DFT results

GaSc (No. 221), (110) face, 9.5 Å slab; DFT (PBE); density of states N(E) averaged over approximately EF ± 0.2 eV: 0.794 states/eV per atom
NiPtGeSi (No. 26); DFT (PBEsol); density of states N(E) averaged over approximately EF ± 0.2 eV: 0.255 states/eV per atom; VRH shear modulus G: 79.31 GPa; Young's modulus (Voigt–Reuss–Hill average): 206.3 GPa; Poisson's ratio (Voigt–Reuss–Hill average): 0.301; longitudinal wave velocity of the polycrystalline aggregate: 5.149 km s⁻¹; isotropic aggregate VS: 2.749 km s⁻¹
Al3Ag, thin (100)-oriented layer, thickness ≈ 10 Å, indexed as {111} in the underlying cubic cell, Sn substituted for the outermost Al; DFT (PBE) (remark: doubtful); density of states N(E) averaged over approximately EF ± 0.2 eV: 0.394 states/eV per atom
CoFe3 (No. 65), (010) face, 7.9 Å slab; DFT (PBE); density of states N(E) averaged over approximately EF ± 0.2 eV: 0.965 states/eV per atom; spin polarization around the Fermi energy: -32.74 %; maximum local spin moment: 2.635 Bohr magnetons
ordered Sn0.5Ge0.5 (No. 51), (001) face, hydrogen-terminated film, 12.5 Å thick; PBE+D3(BJ) (remark: doubtful); density of states N(E) averaged over approximately EF ± 0.2 eV: 0.051 states/eV per atom
Sn8AuPd, thin (010)-oriented layer, ≈12-Å-thick layer with the outermost Sn substituted by Sb, indices in the ordered crystal's lattice basis; DFT (PBE) (remark: doubtful); density of states N(E) averaged over approximately EF ± 0.2 eV: 0.490 states/eV per atom
FeCo (No. 65), (010) face, 16.0 Å slab; optB86b-vdW; density of states N(E) averaged over approximately EF ± 0.2 eV: 0.991 states/eV per atom; spin polarization around the Fermi energy: -62.02 %; maximum local spin moment: 2.766 Bohr magnetons
CoSi2, (111) film, about 12 Å thick; DFT (PBE); density of states N(E) averaged over approximately EF ± 0.2 eV: 0.535 states/eV per atom